Q: What does r2SCAN+D3(BJ) give for an isolated sheet of tin dioxide (P-3m1, no. 164) (layer count 1)?
A: The average distance from each atom to its closest neighbor is 2.095 angstrom, the thickness d from the bottommost to the topmost atom is 1.992 angstrom and the length of lattice vector a is 3.192 angstrom.

Task: estimate the HSE result for RbCdIrCl6 (11-20) (P312, no. 149) (9.8 Å thin film).
Answer: average distance from each atom to its closest neighbor 2.439 angstrom, slab thickness d between the centres of the outermost atoms 9.522 angstrom and smallest interatomic separation 2.232 angstrom

Task: estimate the GGA-PBEsol result for ZrV2B2 (100) (I4/mmm, no. 139) (6.8 Å thin film).
Answer: average distance from each atom to its closest neighbor 2.072 angstrom, slab thickness d between the centres of the outermost atoms 5.098 angstrom and smallest interatomic separation 1.689 angstrom

Task: estimate the HSE result for strontium titanate (010) (P2_1/m, no. 11) (5.8 Å thin film).
Answer: average distance from each atom to its closest neighbor 1.918 angstrom, slab thickness d between the centres of the outermost atoms 4.202 angstrom and smallest interatomic separation 1.710 angstrom

Task: estimate the GGA-PBEsol result for the (110) surface of Ti5Fe4Rh (P4/mmm) (8.3 Å film).
Answer: average distance from each atom to its closest neighbor 2.447 angstrom, slab thickness d between the centres of the outermost atoms 6.461 angstrom and smallest interatomic separation 2.308 angstrom

Q: What does r²SCAN give for LuAuIn (10-10) (P-62m, no. 189) (13.3 Å thin film)?
A: The average distance from each atom to its closest neighbor is 2.863 angstrom, the slab thickness d between the centres of the outermost atoms is 11.78 angstrom and the smallest interatomic separation is 2.805 angstrom.

Task: estimate the r²SCAN result for an isolated sheet of Pt3S2TeSe3.
Answer: average distance from each atom to its closest neighbor 2.458 angstrom, thickness d from the bottommost to the topmost atom 3.078 angstrom, length of lattice vector a 3.684 angstrom, unit-cell parameter b 19.12 angstrom, average distance d_avg from Se to the 3 nearest atoms 2.521 angstrom and average distance d_avg from Te to the 3 nearest atoms 2.643 angstrom

Task: estimate the HSE result for AgHg2AlSe4 (100) (I-42m, no. 121) (15.0 Å thin film).
Answer: average distance from each atom to its closest neighbor 2.465 angstrom, slab thickness d between the centres of the outermost atoms 15.47 angstrom and smallest interatomic separation 2.359 angstrom

Q: What does GGA-PBEsol give for ZrCo6Si6 (10-11) (P6/mmm, no. 191) (7.3 Å thin film)?
A: The average distance from each atom to its closest neighbor is 2.323 angstrom, the slab thickness d between the centres of the outermost atoms is 6.115 angstrom and the smallest interatomic separation is 2.248 angstrom.

Task: estimate the HSE result for Cs2AuBr7 (100) (I4/mmm, no. 139) (15.9 Å thin film).
Answer: average distance from each atom to its closest neighbor 2.762 angstrom, slab thickness d between the centres of the outermost atoms 15.73 angstrom and smallest interatomic separation 2.443 angstrom

Task: estimate the HSE result for MgAg2SiSSe3 (010) (Cm, no. 8) (12.2 Å thin film).
Answer: average distance from each atom to its closest neighbor 2.343 angstrom, slab thickness d between the centres of the outermost atoms 12.08 angstrom and smallest interatomic separation 2.155 angstrom

Q: What does r²SCAN give for PtPdNi2 (11-20) (R-3m, no. 166) (6.6 Å thin film)?
A: The average distance from each atom to its closest neighbor is 2.466 angstrom, the slab thickness d between the centres of the outermost atoms is 5.457 angstrom and the smallest interatomic separation is 2.310 angstrom.

Q: What does r²SCAN give for Ir2Cu3 (10-11) (R-3m, no. 166) (9.2 Å thin film)?
A: The average distance from each atom to its closest neighbor is 2.492 angstrom, the slab thickness d between the centres of the outermost atoms is 8.046 angstrom and the smallest interatomic separation is 2.438 angstrom.

Task: estimate the r²SCAN result for half-Heusler ThRhSb (110) (11.7 Å thin film).
Answer: average distance from each atom to its closest neighbor 2.767 angstrom, slab thickness d between the centres of the outermost atoms 9.673 angstrom and smallest interatomic separation 2.649 angstrom

Q: What does r²SCAN give for dibarium nitride (10-11) (R-3m, no. 166) (6.7 Å thin film)?
A: The average distance from each atom to its closest neighbor is 2.575 angstrom, the slab thickness d between the centres of the outermost atoms is 4.765 angstrom and the smallest interatomic separation is 2.566 angstrom.

Q: What does HSE give for KNaTl2O2 (010) (Cm, no. 8) (7.1 Å thin film)?
A: The average distance from each atom to its closest neighbor is 2.310 angstrom, the slab thickness d between the centres of the outermost atoms is 5.966 angstrom and the smallest interatomic separation is 2.207 angstrom.

Task: estimate the r²SCAN result for CrMn2Ga (110) (P4/mmm, no. 123) (8.0 Å thin film) (remark: doubtful).
Answer: average distance from each atom to its closest neighbor 2.647 angstrom, slab thickness d between the centres of the outermost atoms 7.406 angstrom and smallest interatomic separation 2.613 angstrom

Task: estimate the r²SCAN result for Ag4Al (110) (I4/m, no. 87) (9.0 Å thin film).
Answer: average distance from each atom to its closest neighbor 2.746 angstrom, slab thickness d between the centres of the outermost atoms 7.806 angstrom and smallest interatomic separation 2.700 angstrom

Task: estimate the GGA-PBEsol result for Fe2Rh6B (111) (Fm-3m, no. 225) (17.9 Å thin film).
Answer: average distance from each atom to its closest neighbor 2.153 angstrom, slab thickness d between the centres of the outermost atoms 15.60 angstrom and smallest interatomic separation 1.983 angstrom

Task: estimate the HSE result for Ba3MgGe2 (010) (Ibam, no. 72) (23.0 Å thin film).
Answer: average distance from each atom to its closest neighbor 3.098 angstrom, slab thickness d between the centres of the outermost atoms 20.68 angstrom and smallest interatomic separation 2.904 angstrom

Task: estimate the r²SCAN result for Sc4Ag2InAl (10-10) (R-3m, no. 166) (5.6 Å thin film).
Answer: average distance from each atom to its closest neighbor 2.845 angstrom, slab thickness d between the centres of the outermost atoms 3.815 angstrom and smallest interatomic separation 2.718 angstrom

Q: What does r²SCAN give for WPd2Ag (110) (P4/mmm, no. 123) (3.9 Å thin film)?
A: The average distance from each atom to its closest neighbor is 2.645 angstrom, the slab thickness d between the centres of the outermost atoms is 1.998 angstrom and the smallest interatomic separation is 2.552 angstrom.

Q: What does GGA-PBEsol give for hexagonal Laves phase SmOs2 (10-10) (13.7 Å thin film)?
A: The average distance from each atom to its closest neighbor is 2.700 angstrom, the slab thickness d between the centres of the outermost atoms is 12.76 angstrom and the smallest interatomic separation is 2.414 angstrom.

Task: estimate the r²SCAN result for SrPtAuAl5 (100) (Imm2, no. 44) (10.3 Å thin film).
Answer: average distance from each atom to its closest neighbor 2.592 angstrom, slab thickness d between the centres of the outermost atoms 8.340 angstrom and smallest interatomic separation 2.396 angstrom